compound & space group & system & functional & result \\
\hline
MgSc$_{2}$Zr$_{2}$N$_{5}$ & Immm & spin-orbit: if heavy & r2SCAN meta-GGA & phonon-limited resistivity at 300 K along the most conductive direction (r2SCAN, with any spin-orbit correction) 17.00 micro-ohm cm; resistivity along the most resistive direction divided by that along the least resistive (r²SCAN, any spin-orbit correction included) 2.34; r2SCAN Ziman electron-phonon resistivity at 77 K, SOC-corrected where applicable 1.29 micro-ohm cm; phonon-limited TCR at 300 K 0.481 % per K; electron transport relaxation time τ$_{tr}$ at 300 K (Drude model, r2SCAN, incl. any SOC correction) 14.3 fs; unscreened free-carrier plasma energy (r2SCAN meta-GGA, any SOC correction included) 3.91 eV \\
LaYCS & R3m & wavelength: 850, thickness: 600, diameter: 5, bias: 1.2, gap: HSE06, bands: hse06 & HSE06, with r2SCAN's spin-orbit correction & theoretical photodiode E$_{g}$ 0.72 eV \\